## Ga₄Mn [Im-3m]
HSE06 results
net magnetic moment: 0.00 μB per atom

## CoCu₃ [Pmmm]
HSE06 results
net magnetic moment: 0.48 μB per atom